Simulation summary

| compound | case | method | remark | result |
|---|---|---|---|---|
| rearranged OH-terminated amorphous InGaZnO$_4$ after adsorption of 6.9 HCl/nm² | 1.16 nm² cell | r2SCAN+rVV10 | a rebuilt layer, which a real surface needn't reach; from a provisional projection; one patch of a glass that a learned potential made | mean ICOHP of the intact Ga–O back bonds before modification, for surface Ga bonded to 1 Cl of the added atoms -6.37 eV; final-state average ICOHP of the unbroken back bonds to O of surface Ga atoms having 1 added Cl neighbors -5.69 eV |
| a-InGaZnO (In:Ga:Zn = 2:1:1) | O atom (neighbours Ga at 1.86 Å (which has 4 O), Ga at 1.97 Å (5 O), In at 2.11 Å (6 O); 2.4 Å from the defect) at an O vacancy (charge 0; the missing O was bonded to 2 Ga and 1 Zn; nearest metals Zn at 1.5 Å, Ga at 1.6 Å, Ga at 2.3 Å, Ga at 2.5 Å and Ga at 3.4 Å), 1 eV broadening, energy scale calibrated to ZnO's measured peak | r2SCAN with a full core hole | such values missed their lab check; a learned potential made the glass | oxygen K-edge photoabsorption onset (defined by σ reaching 0.25 Mb) 531.66 eV; center of gravity of the O K-edge absorption from 528 to 548 eV 539.01 eV; energy of the 1st of 3 peaks in the oxygen K-edge X-ray absorption spectrum 534.7 eV; energy of the 2nd of 3 maxima in the oxygen K-edge X-ray absorption spectrum 540.3 eV; hν at O K-edge XAS peak 3 of 3 545.6 eV |
| the gas-phase dissociative ionization e⁻ + InMe(OEt) → InMe⁺ + OEt + 2 e⁻ | - | PBE0-D3(BJ)//ωB97X-D3(BJ) | not checked against measurements; a structure keeps a stray imaginary mode | reaction threshold energy from thermochemistry at 0 K 9.03 eV |
| a 6-atom Cu cluster on bare monoclinic HfO2(-111) | lowest form found, unreacted with the surface | r2SCAN+rVV10 | this method missed its lab check | energy released per atom when isolated adatoms aggregate into the cluster (positive if exothermic) 1.25 eV; energy cost of splitting off one atom as an isolated adatom 1.83 eV; energy per atom relative to the bulk metal 1.21 eV; E$_b$/n relative to isolated gas-phase atoms (positive = bound) 2.92 eV; splitting energy into 4-atom + 2-atom adsorbed clusters 1.69 eV; splitting energy into 3-atom + 3-atom adsorbed clusters 2.53 eV |
| aqueous cleavage of the Si-O bond of SiF2-O in the ring SiF2O(SiH2O)3 (a cluster model of SiO2) by water (helped by H3PO4) | 3 further explicit waters, etchant at 1 mol/L, associative path | ωB97M-V/SMD//B3LYP-D4 | this method missed its lab check | Gibbs energy ΔG of the post-reactive complex relative to the reactants at infinite separation (25 °C) 31.0 kJ/mol |
| amorphous In-Ga-Zn oxide (In:Ga:Zn = 3:1:2) | O atom (bonded to 1 In, 1 Ga and 1 Zn; 3.78 Å from the defect) at interstitial H (charge +1; as a hydroxyl; nearest metals Ga at 2.7 Å, In at 2.8 Å, In at 2.8 Å, In at 2.8 Å and Zn at 2.9 Å) | r2SCAN | such values missed their lab check; a learned potential made the glass; includes a lasting rearrangement of the glass | ¹⁷O C_Q 5.78 MHz; asymmetry parameter η of the electric field gradient tensor 0.39 |
| gas-phase dissociative electron attachment e⁻ + ZrEtCl → ZrEt⁻ + Cl | - | PBE0-D3(BJ)//ωB97X-D3(BJ) | not checked against measurements; a ground state's spin is unsure | reaction threshold energy from thermochemistry at 0 K 4.74 eV |
| TiN (100), bare | reaction Mo(NtBu)2(NMe2)2 → Mo(NtBu)2(NMe2)* + NMe2* (Mo(NtBu)2(NMe2)2 = bis(tert-butylimido)bis(dimethylamido)molybdenum) at a full inhibitor layer of acetylacetone (enol) (bound by Hacac → C5H7O2* + ½ H2; 3.4 per nm²), 1.78 nm² cell, gas at 10 Pa | transition-state theory on r2SCAN+rVV10 | not checked against measurements; from a constrained structure, not a true saddle; with estimated vibrations | decadic logarithm of the reaction probability per incident molecule at 250 °C -43.0 |
| Al(CH$_3$)$_3$* → Al(CH$_3$)$_2$* + CH$_3$* on Ru(0001) with 5.9 CH$_3$/nm² preadsorbed | 1.02 nm² cell | harmonic transition-state theory on RPBE//rev-vdW-DF2 | the layer rearranges into a higher form than its reference, and a lower one may exist; may be too fast, as any rise to the separated fragments isn't counted | decadic logarithm of the reactive sticking coefficient at 300 °C in the absence of blocking by the layer -13.9 |
| electron-induced loss of a singly charged chlorine cation from gas-phase MoOCl(NH$_2$) leaving neutral MoO(NH$_2$) and 2 free electrons | - | ωB97M-V//ωB97X-D3(BJ) | not checked against measurements; a ground state's spin is unsure | reaction threshold energy from thermochemistry at 0 K 17.44 eV |
| a-InGaZnO (In:Ga:Zn = 5:1:6) | Zn atom (bonded to 4 O; 2.59 Å from the defect) at interstitial H (charge -1; as a hydroxyl; nearest metals Zn at 2.1 Å, In at 2.4 Å, Zn at 2.5 Å, Zn at 2.6 Å and Zn at 2.9 Å) | LAK on r2SCAN geometries | such values missed their lab check; a learned potential made the glass; the structure isn't a minimum in HSE06; it may ionize in a larger cell; metals trap two of the electrons, and in HSE06 such forms are almost never as stable as charge +1; includes a lasting rearrangement of the glass | nuclear quadrupole coupling constant C_Q of ⁶⁷Zn -25.0 MHz |
| amorphous SrTiO$_3$ network | reaction Sr-O + H2O → Sr-OH + H-O of one molecule with one Sr-O bond, at one 2.41 Å bond picked for a low product, with the attacked Sr bonded to 7 O, and the leaving O to 1 Ti and 3 Sr at angles of 98°, 112° and 116° to the bond, with the molecule beside it, before it reacts | r2SCAN+rVV10 | a learned potential made the glass; other bonds change too | Bader atomic charge Q of the attacked strontium centre 1.64 e; Bader charge of the leaving oxygen -1.27 e; net Bader charge on the reacting molecule's O -1.40 e; Bader charge on the transferred H atom 0.63 e |